First-principles data

| Crystal | Space group | System | Functional | Remark | Result |
|---|---|---|---|---|---|
| VSSe | - | nanosheet | DFT (PBE) | doubtful | WF 5.75 eV |
| AgRbGeF6 | P3m1, trigonal | uniaxial strain ε = +0.8% along [0001] | DFT (PBE) | - | volume per atom 17.2 Å³/atom |
| Ti2CaBaO6 | Imm2, orthorhombic | - | AM05 | - | m_h* (harmonic average over directions) 1.447 mₑ |
| GaIn3Sb4 | P-43m, cubic | - | DFT (LDA) | doubtful; without LO-TO splitting | highest Γ-point phonon frequency 194 cm^-1 |
| K4PI | R-3m, rhombohedral | - | DFT (LDA) | doubtful: differences from other cells or methods may come from unequal k-meshes, smearings or other settings | G_H 6.85 GPa; Hill-averaged Young's modulus 17.82 GPa; elastic stiffness coefficient c11 27.68 GPa; elastic stiffness coefficient c12 12.63 GPa; elastic stiffness coefficient c13 10.45 GPa; elastic stiffness coefficient c33 17.09 GPa |
| BaO2 | Fm-3m, cubic | - | hybrid DFT (HSE06) | - | theoretical E_g 0.00 eV |
| Ca3FeN3 | P63/m | -0.5% biaxial strain in the (0001) plane | DFT (PBEsol) | - | lattice parameter a 7.071 angstrom; c 4.944 angstrom; density ρ 3.383 g/cc; mean NN distance 2.041 angstrom; shortest Ca nearest-neighbour distance 2.434 angstrom; maximum first-shell Ca–neighbour separation r_max 2.585 angstrom |
| Sn8AuNi | C222, orthorhombic | - | DFT (PBE) | - | maximum first-shell Au–neighbour separation r_max 2.950 angstrom |